Within r²SCAN, the point defect Hᵢ in rutile GeO₂ (net charge +1 e) is found to have a Bader charge of Ge (one atom 2.5 Å from the defect's centre) of 2.58 e, a Bader charge of O (one atom 2.8 Å from the defect's centre) of -1.28 e, a Bader charge of Ge (mean over 2 atoms 3.0 Å from the defect's centre) of 2.58 e, a Bader charge of O (mean over 2 atoms 3.1 Å from the defect's centre) of -1.29 e, a Bader charge of O (one atom 3.6 Å from the defect's centre) of -1.29 e and a Bader charge of O (one atom 3.9 Å from the defect's centre) of -1.30 e.
The point defect Liᵢ in diamond-cubic Ge (at the experimental lattice parameters, charge state +1) was studied in r²SCAN, where its Bader charge of Ge (mean over 4 atoms 2.5 Å from the defect's centre) equals -0.14 e, its Bader charge of Ge (mean over 2 atoms 2.8 Å from the defect's centre) equals -0.07 e, its Bader charge of Ge (mean over 4 atoms 2.9 Å from the defect's centre) equals -0.06 e and its Bader charge of Ge (mean over 5 atoms 4.7 Å from the defect's centre) equals 0.01 e.
Within r2SCAN on r2SCAN+rVV10 geometries, a surface Ge atom (bonded to H and 2 Ge, and to Al of the adsorbate; 0.2 Å above the adsorbate-free surface's top heavy atom) beside reacted AlEt3 (split into C4H10Al (on Ge) and C2H5 (on Si)) on Si0.5Ge0.5(100)-(2×1), with one H on each dimer atom (coverage 0.82 per nm²) (remark: one random arrangement of the alloy; other products may be lower) is found to have a Bader charge of Ge (ground state) of -0.23 e and a Bader charge of Ge (with the core hole, counting its charge) of -0.35 e.